Within r²SCAN+SOC, electrons in r-boron monosulfide is found to have a Seebeck coefficient at 900 K (doping 1e+18 per cm³) of -771 μV/K, a Seebeck coefficient at 900 K (doping 1e+19 per cm³) of -572 μV/K, a Seebeck coefficient at 900 K (doping 1e+20 per cm³) of -375 μV/K and a Seebeck coefficient at 900 K (doping 1e+21 per cm³) of -181 μV/K.
orthorhombic Ca₂MnGaS₅ (space group Cmc2₁, orthorhombic) (at 600 K) was studied in r²SCAN, where its median speed (heat carriers along the worst direction) equals 1.6 km/s and its median lifetime (heat carriers along the worst direction) equals 3.8 ps.
Within HSE06+SOC, holes in tetragonal ZnBeTe₂ (space group P4̄m2, tetragonal) is found to have a highest power factor over relaxation time (with a coefficient of at least 100 microvolt per K, 300 K) of 5.1 ×10¹⁰ W/(m K² s).
Holes in triclinic Sr₂MoO₅ (space group P1, triclinic) was studied in HSE06+SOC (remark: The holes are so heavy that they may hop rather than move in bands, which the calculation assumes), where its Seebeck coefficient at 300 K (doping 1e+18 per cm³) equals 784 μV/K, its Seebeck coefficient at 300 K (doping 1e+19 per cm³) equals 585 μV/K, its Seebeck coefficient at 300 K (doping 1e+20 per cm³) equals 386 μV/K and its Seebeck coefficient at 300 K (doping 1e+21 per cm³) equals 180 μV/K.
antifluorite magnesium germanide was studied in r²SCAN, where its specific heat at 300 K equals 0.581 J/(g K).
Within r²SCAN, wurtz-stannite Ag₂CdGeS₄ (remark: signs depend on the cell's orientation) is found to have an electrons' part of the Pockels coefficient (r33) of -2.80 pm/V, an electrons' part of the Pockels coefficient (r23) of 1.01 pm/V, an electrons' part of the Pockels coefficient (r42) of 0.98 pm/V, an electrons' part of the Pockels coefficient (r51) of 0.09 pm/V and an electrons' part of the Pockels coefficient (r13) of 0.09 pm/V.
hexagonal Ba₃Cr₂MoO₉ (space group P6₃/mmc, hexagonal) (at 600 K) was studied in r²SCAN+U, where its frequency below which heat is carried in 100 nm grains (50%) equals 73 cm-1 and its frequency below which heat is carried in 100 nm grains (90%) equals 280 cm-1.
Within r²SCAN+rVV10 and r²SCAN, rhombohedral Cu₃TaTe₃Se (space group R3m, rhombohedral) is found to have a strongest infrared line of 229 cm-1, a strongest infrared line's intensity of 57.8 km/mol, a total infrared intensity of 133 km/mol and a highest polar longitudinal frequency of 272 cm-1.